r²SCAN+rVV10 gives polar o-HfO2 with 6.25% of the cations replaced by Nd and 1.56% of the O sites left vacant as compensation (Hf30Nd2O63 SQS (one configuration), (111) film strained biaxially by -2%, collective polarization reversal, o-t-o path) (remark: this method missed its lab check; real films switch at far lower fields) a forward intrinsic coercive field (maximum-slope estimate from the switching path) of 9.7 MV/cm and an intrinsic coercive field from the maximum slope of the switching path, backward of 8.2 MV/cm. r²SCAN+rVV10 gives the removal of one surface atom as TaO2(g) on O adsorbed on clean cubic TaN(100), coverage 20.8 nm⁻² (surface unit cell of 0.77 nm²) (remark: not checked against measurements; a rebuilt layer, which a real surface needn't reach; an upper bound; r2SCAN+rVV10's magnetism here may be an artefact; the slab may be too thin; the starting surface has a lower form) a minimum removal energy over the sites sampled, any ligands coming from the surface of 9.67 eV. HSE06//r²SCAN+rVV10 predicts that a rearranged form of hydroxylated tetragonal SrTiO3(001), SrO-ended, with OH that bridge two Sr and lattice OH, after replacing 1.7 OH per nm² by F (1.21 nm² cell) has a vacuum level shift relative to the unmodified surface, referenced to the electrostatic potential deep in the slab of 0.57 eV. DD-RSH-CAM predicts that a Li dopant on a Mo site (LiMo) in rhombohedral molybdenum disulphide (remark: a charge may not be stable) has an ε(2-/3-) − Ev of 1.24 eV and an Ec − ε(2-/3-) of 0.08 eV. rev-vdW-DF2 predicts that C occupying an interstitial site under the Ni-terminated (100) surface of delta-Ni2Si (lattice parameters ordered b < a < c, 1.9 atoms nm⁻² C, minimum-energy site at most 2.15 Å deep) has a maximum displacement of the host atoms of 0.79 Å and a host-lattice strain energy of 0.57 eV. ωB97M-V/SMD//B3LYP-D4 gives aqueous-phase scission of the silicon–oxygen bond in Si(OH)3-OSi(OH)3 (a molecular model for SiO2) by HF (microsolvated with 1 extra H2O, 1 mol·L⁻¹ etchant, associative (via adduct)) (remark: this method missed its lab check) an overall free-energy barrier ΔG‡ (25 °C, largest climb from the reactants or any earlier minimum) of 65.9 kJ/mol, a lg(k/s⁻¹) per bond from Eyring theory at 25 °C and c(etchant) = 1 mol/L of 1.2 and a log10 k_Eyring (second order, per bond, k in L mol⁻¹ s⁻¹, dilute limit, 25 °C) of 1.2. harmonic transition-state theory on r²SCAN+rVV10//rev-vdW-DF2 predicts that the reaction Si3H8* → SiH3SiH2* + SiH3* on Ru/Si-terminated CsCl-type RuSi(110) precovered with 3.1 PF3 per nm² (0.97 nm² surface supercell) (remark: the same calculation in rev-vdW-DF2 missed its lab check on clean surfaces' barriers; an adsorbate has partly split; the saddle has no imaginary mode on a rigid slab; the barrier may be too low, as DFT didn't follow the whole path) has a log₁₀(k_−1/s⁻¹), reverse step, per site with θ = 1 for each reacting adsorbate, T = 300 °C of -5.9. r²SCAN on r²SCAN+rVV10 geometries predicts that an Al atom (in C4H10Al; bonded to 2 C, and to 2 F of the surface) of reacted AlEt3 (split into C4H10AlF (with F from the slab, on F) and C2H5 (on Si)) on dimerized Si(100) (2×1) with a monolayer of F, one on each dimer atom (coverage 0.85 × 10¹⁴ cm⁻²) (remark: other products may be lower) has a ground-state q_Bader(Al) of 2.34 e, a Bader charge on Al in the core-hole state, including the charge of the hole of 2.49 e and an increase in the adsorbate's Bader electron population with the core hole (an overestimate of the charge transfer) of 0.20. GGA-PBEsol gives the band of the rock of CH3 bonded to Si (mixed with the wag of SiH2 bonded to C and Ge; 2 modes per cell) at the reacting site after the step SiH3CH3(g) → SiH2CH3* + H* (at the two atoms of one dimer (bare Ge and bare Ge)) on bare germanium (001) surface with a 2×1 reconstruction (2.6 nm² supercell) (remark: not checked against measurements; the product may have lower forms; rough, from few k-points) a total in-plane IR intensity per cell (both components added) of 220 km/mol. r²SCAN+rVV10 on rev-vdW-DF2 geometries gives an ordered monolayer of the carboxylic acid C5H10O2 (R-COOH → RCOO* + H*, R = butyl, H* on a surface anion) on unfunctionalized MgO(100) (grafting density 4.55 molecules/nm², 2 per simulation cell) (remark: this kind of calculation missed its lab check; such changes were mostly too negative) a change in work function after coating, taken as the vacuum-level step with band bending neglected of 0.89 eV. r²SCAN gives a Ga atom (with a share of the trapped electrons; neighbours O at 1.85, 1.87 and 1.92 Å; nearest metal In at 2.67 Å; 1.46 Å from the defect) at an O vacancy holding one H (charge -1; as H on metal; the missing O was bonded to 1 In, 1 Ga and 1 Zn; nearest metals Ga at 1.5 Å, In at 1.8 Å, Zn at 2.3 Å, In at 3.4 Å and Ga at 3.6 Å) in non-crystalline In–Ga–Zn oxide with [In]:[Ga]:[Zn] = 1:4:1 (remark: a learned potential made the glass; metals trap two of the electrons, and in HSE06 such forms are almost never as stable as charge +1) a sphere-projected s population difference for the same atom (defective minus defect-free) of 0.06. r²SCAN+rVV10 gives one Sc atom on free-standing monolayer h-BN with a Stone-Wales defect (where it lands from below) (remark: this method missed its lab check) an out-of-plane position relative to the sheet center plane of -1.80 Å. PBEsol on r²SCAN geometries predicts that one impact of a neutral 15 eV Ar atom on Cl-covered Cu(111) (9.1 Cl nm⁻², added to the bare surface) (incident along the surface normal, on a trajectory passing 0.84 Å from the Cl atom 1.6 Å above the top and 0.17 Å from the Cu atom 0.4 Å below the top, substrate at 0 K, at the moment of maximum force on the projectile) (remark: not checked against measurements; one trajectory, not a mean) has a potential energy with respect to the substrate at rest and the projectile at infinite separation of 5.80 eV. ωB97M-V without VV10//ωB97X-D3(BJ) gives gaseous MgH(NiPr2) (name: (diisopropylamido)hydridomagnesium) (remark: not checked against measurements) an orientationally averaged static electronic polarizability of 16.9 Å3. rev-vdW-DF2 on r²SCAN+rVV10 geometries gives the reaction Si-C + H2S → Si-SH + H-C of one molecule with one Si-C bond in amorphous organosilicate dielectric (SiCOH) with a CH2 bridge fraction of 0.25 (model composition Si32C16O48H32) (averaged over 3 representative bonds) (remark: the same calculation in r2SCAN+rVV10 missed its lab check on reaction energies; the glass is a bond-switching model) an energy of the product minus that of the free molecule plus the empty glass of 0.64 eV. r²SCAN gives a Pt dopant on an Al site (PtAl) in AlMo3 in No. 223 (element-rich limits at μi = μi(pure element) or where a vacancy formation energy reaches zero, other compounds neglected) (remark: not checked against measurements) a Pt impurity formation energy in the Mo-rich limit, referenced to bulk Pt of -0.31 eV and a Pt impurity formation energy in the Al-rich limit, referenced to bulk Pt of 0.71 eV. transition-state theory on r²SCAN+rVV10 gives one Ne atom in SiOCN (amorphous, 11 at% H, model formula Si40O40N18C10H14) (at one cell's bottleneck, in a ring of 8 Si, 2 C, 1 N and 5 O atoms, centred 2.07 Å from the nearest atom of the undisturbed glass, closest contact Ne to H 2.28 Å) (remark: not checked against measurements; the glass is a bond-switching model; uncertain by an order of magnitude or more; a real film may be far more permeable) a log10 of that cell's dilute-gas permeability in mol/(m s Pa) at 25 °C of -19.8, a log10 of that cell's dilute-gas permeability in mol/(m s Pa) at 200 °C of -17.5 and a log10 of that cell's dilute-gas permeability in mol/(m s Pa) at 400 °C of -16.3. DFT-LDA gives ZrSSe on ZrS2 with the Se plane at the interface (Se-Zr-S upward), AbC AbC stacking (stacking listed bottom to top, anions in uppercase, layers strained to a common in-plane lattice constant) (remark: not checked against measurements) a valence-band maximum (VBM) vs. vacuum above the slab of -5.863 eV and a conduction band edge Ec relative to the vacuum level on the upper side of -5.518 eV. r²SCAN+rVV10 with HSE06 band edges + a hydrogenic model with r²SCAN's band mass predicts that C on Bi's site in rhombohedral Bi2Se3 in R-3m (remark: spin-orbit coupling matters here, and is left out; this method missed its lab check) has an ε(+/0) − Ev of 0.81 eV and an Ec − ε(+/0) of 0.00 eV. RPBE on rescaled r²SCAN geometries predicts that an extra C atom in amorphous Ta4N (mean over cells, without zero-point energy) (remark: not checked against measurements; a cell of the glass isn't fully settled; the settled glass's own saddles weren't calculated, which makes the barrier unsure; for H in metallic glasses such barriers are mostly above the measured ones; a learned potential made the glass) has a permeation barrier per C atom with respect to diamond of 0.79 eV. rev-vdW-DF2 predicts that the reaction Rh(EtCp)(cod)* → Rh(EtCp)* + cod* on Rh(211) (cod: 1,5-cyclooctadiene) (remark: this method missed its lab check; an adsorbate's ring lies on the surface, and has nearly left its metal; the barrier may be far too high, as the path may not begin at the reactant's lowest pose; DFT didn't follow the whole path) has a forward activation barrier from the adsorbed reactant of 0.43 eV. r²SCAN with half a core hole gives an O atom (neighbours Ga at 1.85 Å (which has 4 O), Zn at 1.86 Å (4 O), In at 2.06 Å (5 O); 2.32 Å from the defect) at an O vacancy (charge +2; the missing O was bonded to 1 In, 2 Ga and 1 Zn; nearest metals In at 2.3 Å, Zn at 2.4 Å, Ga at 2.6 Å, Ga at 2.7 Å and Ga at 3.1 Å) in non-crystalline In–Ga–Zn oxide with [In]:[Ga]:[Zn] = 3:2:1 (remark: such values missed their lab check; a learned potential made the glass) an O K-edge XANES onset shift (same atom, with defect minus without) of -0.07 eV and an O K-edge XAS spectral centroid relative to that of the same atom in the absence of the defect of -0.23 eV. RPBE gives an isolated Sb adatom at the A step of stepped Hf(0001) (square microfacet) (remark: the same calculation in r2SCAN+rVV10 missed its lab check on barriers; the program warned about an electronic state; the slab's magnetism may be an artefact) a hopping activation energy on the upper side of the step, on the terrace of 0.094 eV, an excess energy of the hop-down transition state over the terrace-hop transition state of 0.696 eV and an ESB for descent by exchange (descent transition state relative to terrace transition state) of 0.397 eV. HISS predicts that a complex of a S dopant on an O site and a missing Ga atom (SO–VGa) in beta-gallium(III) oxide in No. 12 (on the 4-fold O-coordinated Ga site (mean Ga–O 1.84 Å) and the 4-fold Ga-coordinated O site (mean O–Ga 2.01 Å), magnetic moment 1 μB in the +2 charge state and 0 μB in the +1 state, metastable configuration for charges +2 and +1) (remark: it has rearranged away from the named sites; one charge is never the lowest (negative U); the same atoms are lower as another defect; the host also self-traps holes; such values missed their lab check) has a vertical emission energy for radiative hole capture at charge state +1 of 0.94 eV and a vertical optical ionization energy, hole to the valence band, initial charge state +2 of 3.77 eV. optB88-vdW//rev-vdW-DF2 predicts that the reaction Co(CH2CHCH2)(CO)3* → Co(CH2CHCH2)(CO)2* + CO* on Co/Si-terminated CoSi(100) precovered with 2.6 CH2CHCH2 per nm² (1.56 nm² cell) (remark: the same calculation in rev-vdW-DF2 missed its lab check on clean surfaces' barriers; the barrier may be too high, as the path starts above the reactants' lowest state; any barrier to entering the layer is left out) has a transition-state energy relative to the gas-phase reactant of -0.66 eV. r²SCAN predicts that interstitial O in amorphous In-Ga-Zn oxide (In:Ga:Zn = 5:1:3) (charge -2, as an oxide ion, with O bonded to Ga at 1.90 Å, Zn at 1.94 Å, In at 2.12 Å) (remark: a learned potential made the glass) has a highest local vibrational mode frequency of the defect (harmonic, frozen host) of 587 cm-1 and a QTAIM charge of that O atom of -1.30 e. r²SCAN ΔSCF predicts that a Ti atom (bonded to 1 O at 1.83 Å, 4 N at 1.95 to 2.23 Å and 1 F at 2.36 Å; bonded to the added F; in the electrode's outer plane) at F on N's site (in the electrode's outer plane) in a stack of stack of ZrO2 (monoclinic, (010) orientation) between TiN(001) electrodes with its oxygen content raised by 5.5 atoms/nm² (remark: atoms' shifts narrowly missed their lab check; one small model of the interface) has a Ti 2p3/2 XPS peak position in binding energy (EF = 0, calibrated to one measured peak) of 455.72 eV and a Ti 2p binding energy shift with respect to the average peak position within the electrode without the defect of 0.68 eV. HSE gives Si on Hf's site next to Ta on Hf's site in monoclinic HfO2 in P21/c (charge 0, spin 1/2, about C1 symmetry, nucleus: O with 1 Si at 1.67 Å and 2 Hf at 2.11 to 2.17 Å, 1.67 Å from the atom with the most spin) a smallest-magnitude principal value of the ¹⁷O hyperfine tensor of -41.1 MHz, a ¹⁷O principal hyperfine coupling constant (middle by magnitude) of -41.9 MHz, a principal component of A(¹⁷O) with the largest absolute value of -69.4 MHz and a core-polarisation term of the isotropic ¹⁷O HFCC of 6.62 MHz. TASK predicts that a Si vacancy near the interface of amorphous SiO2 on amorphous InGaZnO4 (1.8 Å into the amorphous SiO2 from interface 1) (remark: one site in one model; includes a wider rearrangement of the stack; an unsure charge correction; the same calculation in HSE06 missed its lab check) has a (0/-2) charge transition level above the VBM of amorphous InGaZnO4 of 1.01 eV and a (-2/-4) charge transition level above the VBM of amorphous InGaZnO4 of 1.16 eV. harmonic transition-state theory on optB88-vdW//rev-vdW-DF2 predicts that MoBr4* dissociation to MoBr3* + Br* on Zn/Mo(110) with 14.3 Zn atoms/nm² (1.12 nm² surface supercell) (remark: the same calculation in rev-vdW-DF2 missed its lab check on clean surfaces' barriers; may be too fast, as any rise to the separated fragments isn't counted) has a 200 °C forward rate constant, log10(k/s⁻¹) of 7.8, a 300 °C forward rate constant, log10(k/s⁻¹) of 8.8, a 400 °C forward rate constant, log10(k/s⁻¹) of 9.4 and a base-10 logarithm of the reactive sticking coefficient at 300 °C of 0.0. harmonic transition-state theory on rev-vdW-DF2 gives SiH3Cl* dissociation into SiH2Cl* and H* on Si-terminated Mo3Si(110) with 17.7 preadsorbed F atoms per nm² (1.35 nm² surface supercell) (remark: this method missed its lab check on clean surfaces' barriers; the surface itself rearranges; the layer rearranges into a higher form than its reference, and a lower one may exist) a 200 °C forward rate constant, log10(k/s⁻¹) of -21.3, a 300 °C forward rate constant, log10(k/s⁻¹) of -15.7, a 400 °C forward rate constant, log10(k/s⁻¹) of -11.7, a log₁₀(k_−1/s⁻¹), reverse step, per site with θ = 1 for each reacting adsorbate, T = 300 °C of 1.4 and a decadic logarithm of the reactive sticking coefficient at 300 °C in the absence of blocking by the layer of -28.6. r²SCAN predicts that one impact of a neutral 50 eV Ar atom on free-standing single-layer graphene (incidence along the surface normal, lateral distance 0.76 Å to one C at the top and 0.86 Å to another C at the top, slab temperature 0 K) (remark: not checked against measurements; one trajectory, not a mean) has a total-energy difference, final state (relaxed slab, departed species at rest) minus initial state (undisturbed slab, free projectile) of 10.64 eV.